Calculated properties

| compound | symmetry | case | method | result | measured |
|---|---|---|---|---|---|
| Li₂NiSiO₄ | Fmm2, orthorhombic | - | r2SCAN+U | density 3.42 g/cm³; energy above competing phases 61 meV/atom | - |
| Al2GeAs2Te | R3m | - | r2SCAN meta-GGA | density 4.56 g/cm³; energy above competing phases 131 meV/atom; cohesive energy 3.50 eV/atom | - |
| PdICl | Pc, monoclinic | - | r2SCAN+rVV10 | density 5.48 g/cm³; energy above competing phases 35 meV/atom; cohesive energy 2.86 eV/atom | - |
| H₂Si₂O₃ | R-3, rhombohedral | - | r2SCAN+rVV10 | density 2.09 g/cm³; energy above competing phases 35 meV/atom; cohesive energy 5.20 eV/atom | density 1.88 g/cm³ (293 K) |
| ThP₂S₆ | P4₂/m, tetragonal | - | r2SCAN+rVV10 | density 3.43 g/cm³; energy above competing phases -47 meV/atom; cohesive energy 4.54 eV/atom | - |
| Co₂MnO₄ | I-4, tetragonal | - | r2SCAN+U | density 4.24 g/cm³; energy above competing phases 263 meV/atom | - |
| Ti3Sb | Fm-3m | - | DFT (PBE) | density 6.26 g/cm³; cohesive energy 4.85 eV/atom; states at Fermi level 1.54 per eV per atom | - |
| TlFeF₆ | P-31c, trigonal | - | r2SCAN+U | density 5.67 g/cm³ | - |
| NaFeO2 | R3 | - | r2SCAN+U | density 2.88 g/cm³; energy above competing phases 75 meV/atom | NaFeO2 (phase not stated): density 4.05 g/cm³ |
| Cs₂Te | Pnma, orthorhombic | treated as non-magnetic | r2SCAN meta-GGA | density 4.09 g/cm³; cohesive energy 2.45 eV/atom | Cs2Te (Pnma): density 4.3 g/cm³ (pycnometric) |
| LuNi3B2 | P6/mmm | - | r2SCAN meta-GGA | density 9.63 g/cm³; cohesive energy 5.61 eV/atom; states at Fermi level 0.62 per eV per atom | - |
| Cr₂ThO₆ | Fddd, orthorhombic | - | r2SCAN+rVV10 | density 6.69 g/cm³; energy above competing phases 108 meV/atom; cohesive energy 6.25 eV/atom | - |
| Gd₂Ru₃Ir | P6₃/mmc, hexagonal | - | r2SCAN meta-GGA | density 12.51 g/cm³; energy above competing phases -16 meV/atom; cohesive energy 6.09 eV/atom; states at Fermi level 0.98 per eV per atom | - |
| Na₂CdO₂ | Pbcn, orthorhombic | - | DFT (PBEsol) | density 4.32 g/cm³ | - |
| Zr₃Al | Pm-3n, cubic | - | DFT (PBE) | density 5.86 g/cm³; energy above competing phases 54 meV/atom; cohesive energy 5.75 eV/atom; states at Fermi level 1.31 per eV per atom | Zr3Al (Pm-3m): density 5.971 g/cm³ (X-ray density) |
| MgMn(CO₃)₂ | R-3, rhombohedral | - | r2SCAN+U | density 3.38 g/cm³; energy above competing phases -1 meV/atom | - |
| MgNiB | P6₂22, hexagonal | - | r2SCAN meta-GGA | density 4.66 g/cm³; energy above competing phases 131 meV/atom; cohesive energy 4.35 eV/atom; states at Fermi level 0.40 per eV per atom | - |
| Li₃Fe₂O₅ | C2/m, monoclinic | - | r2SCAN+U | density 4.02 g/cm³ | - |
| wolframite-type MgMoO₄ | - | - | r2SCAN+U | density 4.69 g/cm³; energy above competing phases -45 meV/atom | - |
| Ta₃PdH₃ | Pmma, orthorhombic | - | DFT (PBE) | density 14.39 g/cm³; energy above competing phases 44 meV/atom; cohesive energy 5.15 eV/atom; states at Fermi level 0.33 per eV per atom | - |
| SrHgSn | P6₃mc, hexagonal | - | DFT (PBE) | density 7.53 g/cm³; energy above competing phases -43 meV/atom; cohesive energy 2.21 eV/atom; states at Fermi level 0.16 per eV per atom | - |
| K3(CO3)F | R-3c | - | r2SCAN meta-GGA | density 2.55 g/cm³; energy above competing phases 3 meV/atom; cohesive energy 4.61 eV/atom | - |
| CuFeVS₄ | P-42c, tetragonal | - | r2SCAN meta-GGA | density 3.16 g/cm³; cohesive energy 4.28 eV/atom | - |
| Pd2CuZn | Fm-3m | no spin | r2SCAN meta-GGA | density 10.51 g/cm³; cohesive energy 3.81 eV/atom; states at Fermi level 0.16 per eV per atom | - |
| LiTiVO₅ | Aem2, orthorhombic | - | r2SCAN meta-GGA | density 3.22 g/cm³; energy above competing phases 52 meV/atom; cohesive energy 5.92 eV/atom | - |
| TaBS | P-3m1, trigonal | - | r2SCAN+rVV10 | density 8.83 g/cm³; cohesive energy 6.95 eV/atom; states at Fermi level 0.15 per eV per atom | - |
| PtICl | Pc | - | r2SCAN+rVV10 | density 7.35 g/cm³; cohesive energy 3.30 eV/atom | - |
| ordered LiGa₀.₅Al₀.₅O₂ | R3m, rhombohedral | - | r2SCAN meta-GGA | density 4.26 g/cm³; energy above competing phases 69 meV/atom; cohesive energy 5.14 eV/atom | - |
| NaCrPO₄ | P-1, triclinic | - | r2SCAN+U+rVV10 | density 3.43 g/cm³; energy above competing phases 81 meV/atom | - |
| TaVN₃ | Pnma, orthorhombic | - | r2SCAN meta-GGA | density 10.03 g/cm³; energy above competing phases 161 meV/atom; cohesive energy 6.46 eV/atom; states at Fermi level 0.29 per eV per atom | - |
| TlCdVO4 | P63 | - | r2SCAN meta-GGA | density 5.48 g/cm³; cohesive energy 4.60 eV/atom | - |
| YAuO₂(SeO₄) | C2/m, monoclinic | - | r2SCAN+rVV10 | density 5.75 g/cm³; energy above competing phases 62 meV/atom; cohesive energy 4.57 eV/atom | - |